Calculations on the Ru₂MoNb₃(100) surface [Cmmm, #65] (film 8.9 angstroms in thickness) with HSE06 hybrid DFT yield a computed band gap of 0.00 eV. With DFT-LDA, we obtain for Y4SiPTe2 [P2/m] a computed band gap of 0.00 eV. Calculations on the Zn₃PdY₃Si₂(10-10) surface [P-62m, #189] (film 5.9 angstroms in thickness) with r2SCAN meta-GGA yield a computed band gap of 0.00 eV. Calculations on a film, in (001) orientation, of AlY₃Se₂ (thickness ≈ 13 Å, indices referred to the ordered cell, Sc substituted for the outermost Y) with HSE06 hybrid DFT yield a computed band gap of 0.00 eV. Calculations on the Ni₃Ti₅(110) surface [P4/mmm, #123] (film 8.4 angstroms in thickness) with HISS yield a computed band gap of 0.00 eV. Calculations on Hg₃ZnTe₄ [P-43m, #215] with DFT-LDA yield a computed band gap of 0.00 eV. With vdW-DF-C09, we obtain for TaSnSe4 [C2/m] a computed band gap of 0.00 eV. Calculations on the ScYMg(100) surface [P4/nmm, #129] (film 5.0 angstroms in thickness) with v2-sregTM yield a computed band gap of 0.00 eV. With HSE06 hybrid DFT, we obtain for the TlCs₂As(010) surface [P2₁/m, #11] (film 7.5 angstroms in thickness) a computed band gap of 0.93 eV. Calculations on Cd₄BeSe₂S₃ [C2, #5] with DFT (PBEsol) yield a computed band gap of 1.20 eV. Calculations on the Al₃CuIr₂Ru₂(11-20) surface [R-3m, #166] (film 6.3 angstroms in thickness) with r2SCAN meta-GGA yield a computed band gap of 0.00 eV. Calculations on KCs₅S₆ [Amm2, #38] with PBEsol+D3 yield a computed band gap of 1.51 eV. With HSE06 hybrid DFT, we obtain for GaCrNbC [P6₃mc, #186] a computed band gap of 0.00 eV. Calculations on the FeNi(001) surface [I4₁/amd, #141] (film 12.4 angstroms in thickness) with HSE06 hybrid DFT yield a computed band gap of 0.00 eV. Calculations on the Ca₅As₄P₄(010) surface [C2/m, #12] (film 6.0 angstroms in thickness) with HSE06 hybrid DFT yield a computed band gap of 1.72 eV. Calculations on Cd₂AgCu₃Ge₂S₄Se₄ [C2, #5] with HSE06 hybrid DFT yield a computed band gap of 1.24 eV.